At the r2SCAN level, K4AuCuAsP [Cm] (pressure: 3 GPa) shows a mean electron mass of 0.32 m_e.